Within MACE-MPA-0 (machine-learned potential), the uranium platinum phosphide UPt2P2 (space group P4/nmm, #129) is found to have a formation energy of -0.66 eV/atom.
Al2TeSe (space group P-3m1, #164) was studied in LDA, where its formation energy equals -0.47 eV/atom.
CoSi4O10 (space group P4/ncc, #130) was studied in vdW-DF2, where its formation energy equals -2.33 eV/atom.
Within rev-vdW-DF2, the Ta-Ti-W-Ru compound Ta2Ti2WRu3 (space group P4mm, #99) (remark: doubtful: it includes the strain energy of another functional's geometry) is found to have a formation energy of -0.44 eV/atom.
the Ir-Co-Pt-Al compound IrCo2PtAl4 (space group R-3m, #166) was studied in r2SCAN, where its formation energy equals -0.83 eV/atom.
Within r2SCAN+SOC, AgInSn5 (space group P4/mmm) (remark: doubtful: it includes the strain energy of another functional's geometry) is found to have a formation energy of 0.22 eV/atom.
Ga3N2P (space group R3, #146) was studied in r2SCAN, where its formation energy equals -0.39 eV/atom.
Within PBEsol, the thallium bismuth chloride TlBiCl6 (space group R-3m, #166) is found to have a formation energy of -0.62 eV/atom.
Within LDA, the iridium lead boride Ir2PbB2 (space group I4/mmm, #139) (remark: doubtful: it includes the strain energy of another functional's geometry) is found to have a formation energy of 0.05 eV/atom.
Within vdW-DF-cx, PSe2 (space group R-3m, #166) (remark: doubtful: it includes the strain energy of another functional's geometry) is found to have a formation energy of 0.00 eV/atom.
Within r2SCAN, PdSiS (space group Pca21, #29) is found to have a formation energy of -0.58 eV/atom.
Within SevenNet-l3i5 (machine-learned potential), Pb2OF2 (space group P42/nmc, #137) is found to have a formation energy of -1.92 eV/atom.
Within PBEsol, the barium titanium tin oxide Ba2TiSnO6 (space group Pmm2, #25) is found to have a formation energy of -2.76 eV/atom.
Within PET-OMat-S (machine-learned potential), the chromium molybdenum nitride CrMoN2 (space group P-3m1, #164) is found to have a formation energy of -0.51 eV/atom.
the barium strontium calcium sulfide BaSrCa2S8 (space group P422, #89) was studied in PBEsol+D3 (remark: doubtful: it includes the strain energy of another functional's geometry), where its formation energy equals -1.67 eV/atom.
Au6In2Sn (space group C2/m) was studied in PET-MAD-S 1.6 (machine-learned potential), where its formation energy equals -0.10 eV/atom.
the zinc gallium tin oxide ZnGa2SnO6 (space group R3, #146) was studied in PBEsol, where its formation energy equals -1.77 eV/atom.
the calcium thallium oxide Ca6Tl2O (space group Fm-3m, #225) was studied in SevenNet-l3i5 (machine-learned potential), where its formation energy equals -0.85 eV/atom.
PbZnTe2 (space group R3m) was studied in PET-OMat-S+D3(BJ) (machine-learned potential), where its formation energy equals -0.18 eV/atom.
Within r2SCAN, the Co-Pt compound CoPt7 (space group I4/mmm, #139) (remark: doubtful: it includes the strain energy of another functional's geometry) is found to have a formation energy of -0.07 eV/atom.
ZrAl2N (space group Cmmm) was studied in MS-B86bl, where its formation energy equals -0.56 eV/atom.
Sn4SiCGe4 (space group P1, #1) was studied in r2SCAN, where its formation energy equals 0.21 eV/atom.
Within MACE-MPA-0 (machine-learned potential), Ca4Au4Si3Ge (space group R3, #146) is found to have a formation energy of -0.57 eV/atom.
the lead nickel bromide PbNi2Br6 (space group P-31m, #162) was studied in SCAN (remark: doubtful: it includes the strain energy of another functional's geometry), where its formation energy equals -0.91 eV/atom.
NaBiTi2O6 (space group P4mm) was studied in AM05 (remark: doubtful: it relaxed to a cell whose proportions differ from the given one's by over 8%), where its formation energy equals -2.56 eV/atom.
Within r2SCAN, CoAu2Cu3Sn6 (space group P3m1) is found to have a formation energy of -0.03 eV/atom.
In3Ga5Se5S3 (space group P3m1) was studied in PET-OMat-S+D3(BJ) (machine-learned potential), where its formation energy equals -0.56 eV/atom.
the Lu-Cu compound LuCu4 (space group I4/m, #87) was studied in BEEF-vdW, where its formation energy equals -0.14 eV/atom.
C16H10ZnN4O2 (space group P-1, #2) was studied in HSE06+D3(BJ) (remark: doubtful: the cell isn't fully relaxed), where its formation energy equals -0.10 eV/atom.
AuS2TaO7 (space group Cmcm, #63) was studied in rev-vdW-DF2, where its formation energy equals -1.51 eV/atom.
the Sr-Au-Sn compound SrAu3Sn (space group P4/nmm, #129) was studied in HSE06, where its formation energy equals -0.49 eV/atom.
Within r2SCAN+D3(BJ), CsClF2 (space group P63/mmc, #194) (remark: doubtful: it includes the strain energy of another functional's geometry) is found to have a formation energy of -1.84 eV/atom.